Calculated properties

A Cd dopant on a Ga site (site 1 of 3) in ordered Ga0.75Al0.25P0.5Sb0.5 (#160) (1 of 12 replaced) was studied in SOGGA (remark: doubtful: it includes the strain energy of another functional's geometry), where its substitution energy equals 0.29 eV.
Within PET-MAD-S 1.6+D3(BJ) (machine-learned potential), an Al dopant on a Sb site (3-fold site) in Sb2AsS2 (#12) (1 of 12 replaced) is found to have a substitution energy of -0.31 eV.
A B dopant on a C site in Ba3RhC3N3 (#176) (1 of 12 replaced) was studied in PET-OMat-S (machine-learned potential), where its substitution energy equals -0.40 eV.
Within SevenNet-l3i5 (machine-learned potential), a Se dopant on an O site in SrBi2O6 (#162) (1 of 18 replaced) is found to have a substitution energy of 1.94 eV.
Ge substituting for Co (next to 3 B) in Co23B6 (Fm-3m) (1 in 23) was studied in mBEEF (remark: doubtful: it includes the strain energy of another functional's geometry), where its substitution energy equals 0.85 eV.
A Nb dopant on a Zr site (site 1 of 3) in Zr3SSe5 (#156) (1 of 12 replaced) was studied in HSE06+D3(BJ) (remark: doubtful: it includes the strain energy of another functional's geometry), where its substitution energy equals 2.60 eV.
Within MS-B86bl, Ta substituting for Ni in Ni2In3 (P-3m1) (1 in 12) (remark: doubtful: it includes the strain energy of another functional's geometry) is found to have a substitution energy of 2.22 eV.
Cd substituting for Sb in Sc4BiSb2 (I-42d) (1 in 8) was studied in optB88-vdW (remark: doubtful: it includes the strain energy of another functional's geometry), where its substitution energy equals 1.82 eV.
Within MACE-MPA-0 (machine-learned potential), Zr substituting for Nb in KNbO3 (Amm2) (1 in 8) is found to have a substitution energy of -0.53 eV.
An Ag dopant on a Pt site in Hf6PtGe2 (#157) (1 of 6 replaced) was studied in r2SCAN meta-GGA, where its substitution energy equals 2.89 eV.
A Fe dopant on an In site (next to 2 P and 2 Sb) in ordered InP0.75Sb0.25 (#25) (1 of 16 replaced) was studied in r2SCAN meta-GGA, where its substitution energy equals 1.30 eV.
A Sc dopant on a Ta site in Ta3Ni (#223) (1 of 24 replaced) was studied in HSE06 hybrid DFT, where its substitution energy equals 0.13 eV.
A Pt dopant on an Al site (next to 2 Co and 6 Ru) in Ru2CoAl3 (#69) (1 of 12 replaced) was studied in HSE06 hybrid DFT (remark: doubtful: it includes the strain energy of another functional's geometry), where its substitution energy equals 1.96 eV.
A P dopant on a S site (6-fold site) in ScTl2BiS4 (#10) (1 of 16 replaced) was studied in DFT (PBEsol), where its substitution energy equals 1.85 eV.
Within MACE-MPA-0 (machine-learned potential), a Sr dopant on a Ba site in tetragonal barium titanium oxide (1 of 8 replaced) is found to have a substitution energy of -0.27 eV.
Within r2SCAN meta-GGA, a Te dopant on an I site (3-fold site) in Rb2NbBr2I4 (#12) (1 of 16 replaced) is found to have a substitution energy of 0.71 eV.
Within MACE-MPA-0 (machine-learned potential), a Zn dopant on a Sn site in YRh2Sn (#123) (1 of 8 replaced) is found to have a substitution energy of 0.28 eV.
Within OFR2, S substituting for O (next to 4 Nd) in Nd2Sn2O7 (Fd-3m) (1 in 28) (remark: doubtful: it includes the strain energy of another functional's geometry) is found to have a substitution energy of 5.32 eV.
A Se dopant on a S site (1-fold site) in PbN2S2 (#19) (1 of 16 replaced) was studied in HSE06 hybrid DFT (remark: doubtful: it includes the strain energy of another functional's geometry), where its substitution energy equals 0.05 eV.
A P dopant on a Te site in RhGeTe (#61) (1 of 8 replaced) was studied in HSE06 hybrid DFT (remark: doubtful: it includes the strain energy of another functional's geometry), where its substitution energy equals 1.29 eV.
A Ta dopant on a Hf site in HfPd2Ag (#123) (1 of 8 replaced) was studied in r2SCAN+SOC (remark: doubtful: it includes the strain energy of another functional's geometry), where its substitution energy equals 1.63 eV.
A Zn dopant on a Ga site in YPd3Ga4 (#123) (1 of 16 replaced) was studied in HSE06 hybrid DFT, where its substitution energy equals 0.32 eV.
Br substituting for Cl (next to 2 Cd and 2 Sr) in SrPbCdO2Cl2 (Cm) (1 in 8) was studied in r2SCAN+rVV10, where its substitution energy equals 0.34 eV.
K substituting for V in α-Sr2VO4 (I4/mmm) (1 in 5) was studied in r2SCAN meta-GGA (remark: doubtful), where its substitution energy equals 6.34 eV.